First-principles data

HSE06 gives V2MoCr [F-43m, #216] (+1.5% biaxial strain in the (001) plane) a lowest optical phonon frequency at Γ (imaginary shown as negative) of 239.6 cm-1.